KAgV3O7 in Fmmm, orthorhombic; r2SCAN meta-GGA; net magnetic moment μ 0.25 μB per atom
silicon(IV) sulfide (SiS2) in P21/c, monoclinic, +0.5% biaxial strain parallel to (100); PBE+D3(BJ); lowest zone-center optical phonon frequency (negative if imaginary) 80.16 cm^-1
SiGe in P3m1, trigonal, biaxially strained by +1.5% in the (0001) plane, cell otherwise fixed; GFN1-xTB (tight binding); lowest zone-center optical phonon frequency (negative if imaginary) 59.81 cm^-1
15R-carborundum in R3m, rhombohedral, +1.5% biaxial strain parallel to (0001); BLYP; directionally averaged hole effective mass (harmonic mean) 0.524 m0 [measured: unstrained SiC (alpha, wurtzite, P63mc): hole mass = 1 m_e (300 K)]